La2MnFeO6 [R-3] by optB86b-vdW => total magnetic moment per atom 0.7 μB per atom
Ca2Pd2Sn [No. 71] by DFT-PBEsol (remark: without LO-TO splitting) => highest optical phonon frequency at Γ 200 cm⁻¹
Hf2N2S [P-3m1], at 6 GPa by WC => theoretical lowest direct bandgap 1.898 eV
Sr2PtPd3 [No. 166], biaxially strained by +0.8% in the (10-10) plane by DFT-HSE06 => DOS near E_F (about ±0.2 eV) 0.301 states/eV per atom, elastic strain energy 1.206 meV atom⁻¹, mean biaxial stress (tension positive) 1.194 GPa
Sc2TeS [P63/mmc], on the lattice of Y2TeS by WC => theoretical energy band gap 0.0 eV
hafnium diantimonide [No. 129] by DFT-HSE06 => formation enthalpy -0.5 eV/atom
Cs2Na2SeIBr [No. 107] by DFT-PBEsol => electron effective mass m* 0.35 m₀
Ca2La4Sn2ON [No. 139] by DFT-HSE06 => theoretical energy band gap 0.0 eV
TaTiNbAu [No. 99] by PET-OMat-S (machine-learned potential) => lowest zone-center optical phonon frequency (negative if imaginary) 92.79 cm⁻¹
SrCu2SiS4 [No. 121], biaxially strained by +2.4% in the (001) plane by SOGGA (remark: doubtful) => direction-averaged optical dielectric constant 7.370, mean long-wavelength refractive index 2.715
K2AgSb [No. 63], -2.25% [100] uniaxial strain by r2SCAN+SOC => elastic strain energy 2.135 meV atom⁻¹, uniaxial stress (+ tensile, − compressive) -0.904 GPa
InGa2AlO6 [No. 148], +1.5% biaxial strain in (0001), no Poisson relaxation by DFT-r2SCAN => lowest zone-center optical phonon frequency (negative if imaginary) 115.0 cm⁻¹, direction-averaged optical dielectric constant 3.801, mean long-wavelength refractive index 1.950, birefringence (n_e − n_o) -0.171
MgHg2S3 [No. 8] by DSH => theoretical energy band gap 1.9 eV
Cs3In2I5 [No. 12] by DFT-HSE06 => ⟨d_NN⟩ (Cs site, 6-fold coordination) 3.849 Å
MgSc2In [Cmcm] by PET-OMAD-S (machine-learned potential) => lowest zone-center optical phonon frequency (negative if imaginary) 55.87 cm⁻¹
Hf2TiSnS4Se4 [No. 12] by r2SCAN+D3(BJ) (remark: doubtful: the cell and its end members may not have kept one structure) => enthalpy of mixing ΔH_mix from the P-3m1 end members HfTiS2Se2 and HfSnS2Se2 21.73 meV atom⁻¹